| Crystal | Symmetry | Case | Functional | Result | experimental value |
|---|---|---|---|---|---|
| Pb3CdS2Se2 | R3m | -4.5% uniaxial strain along [11-20], other dimensions held | r2SCAN meta-GGA | lowest zone-center optical phonon frequency (negative if imaginary) 39.72 cm-1 | - |
| orthorhombic copper germanium selenide | - | - | PET-OMAD-S (machine-learned potential) | G_VRH 23.96 GPa; Young's modulus (Voigt–Reuss–Hill average) 64.31 GPa; isotropic Poisson ratio (VRH) 0.342; longitudinal sound velocity v_l (polycrystalline) 4.181 km/s; v_t (polycrystal) 2.047 km/s; θ_D from elastic constants 247.6 K | longitudinal speed of sound 4.02 km/s (298 K, ultrasonic), transverse speed of sound 2.41 km/s (298 K, ultrasonic), Debye temperature 168 K |
| strontium fluorotitanate (SrTiF6) | R-3m | -2.25% biaxial strain in the (0001) plane | r2SCAN meta-GGA | atomic volume 12 Å³/atom | - |
| Li8Po3Te | Pm-3m | - | r2SCAN+rVV10 | effective mass of electrons 0.33 m0 | - |